DFT results

HSE06 run on GaBPAs in R3m, -1.2% biaxial strain in the (0001) plane finished: lattice constant a = 3.567 angstrom, lattice parameter c = 18.00 angstrom, theoretical density = 4.682 g cm⁻³, ⟨d_NN⟩ = 2.084 angstrom, shortest center-to-vertex distance in the P coordination polyhedron = 1.954 angstrom, maximum first-shell bond length around phosphorus = 1.954 angstrom
r2SCAN run on Y3PdIn5 in P-62m finished: lattice constant a = 7.451 angstrom, lattice parameter c = 4.495 angstrom, theoretical density = 7.278 g cm⁻³, ⟨d_NN⟩ = 2.920 angstrom, shortest center-to-vertex distance in the Y coordination polyhedron = 3.003 angstrom, maximum first-shell bond length around yttrium = 3.487 angstrom